{"compound": "SbSiTe3", "space_group": "R-3", "system": "temperature: 300, carriers: holes, doping: 19", "method": "r2SCAN", "AMSET-calculated p-type mobility at 300 K along the axis with the second-highest mobility [cm²/(V s)]": 25, "relative contribution of polar optical phonons to hole scattering in the pure crystal at 300 K [%]": 91, "intrinsic hole–polar-phonon scattering rate at 300 K [per ps]": 74.8, "AMSET-calculated mobility at 300 K for a hole concentration of 10¹⁹ cm⁻³ [cm²/(V s)]": 53, "p-type conductivity at p = 10¹⁹ cm⁻³ and 300 K (AMSET) [S/cm]": 85, "hole deformation potential [eV]": 3.2}
{"compound": "ordered Mg0.5Cd0.5SnAs2", "space_group": "I-4", "system": "temperature: 300, carriers: holes, doping: 19", "method": "r2SCAN", "AMSET-calculated p-type mobility at 300 K along the axis with the second-highest mobility [cm²/(V s)]": 144, "relative contribution of polar optical phonons to hole scattering in the pure crystal at 300 K [%]": 92, "intrinsic hole–polar-phonon scattering rate at 300 K [per ps]": 20.3, "AMSET-calculated mobility at 300 K for a hole concentration of 10¹⁹ cm⁻³ [cm²/(V s)]": 118, "p-type conductivity at p = 10¹⁹ cm⁻³ and 300 K (AMSET) [S/cm]": 188, "peak thermoelectric power factor (PF) for holes along the most favorable axis calculated with AMSET at 300 K [μW/(cm K²)]": 25.1}